First-principles data

Formula, Symmetry, System, Functional, Remark, Result
PdAu4Sn, C2/m, "+2.25% biaxial strain in the (010) plane, other dimensions held", SevenNet-l3i5 (machine-learned potential), without LO-TO splitting, highest zone-center phonon frequency 107 cm⁻¹
Sr2RuGa, R3m, -, WC+SOC, -, density of states within about 0.2 eV of the Fermi level 0.838 states/eV per atom